First-principles data

* adsorbate-free W(110), surface W atom (bonded to 10 W, and to F of the adsorbate; 0.1 Å above the adsorbate-free surface's top heavy atom; one of 4 alike) beside reacted SiF4 (split into F3Si (on W) and F (on W)), at a coverage of 0.88/nm²: r2SCAN on r2SCAN+rVV10 geometries (remark: other products may be lower) Bader charge of W (ground state) 0.19 e, Bader charge of W (with the core hole, counting its charge) -0.39 e, range of the initial-state W 4f7/2 shifts over the like atoms (highest less lowest) 0.12 eV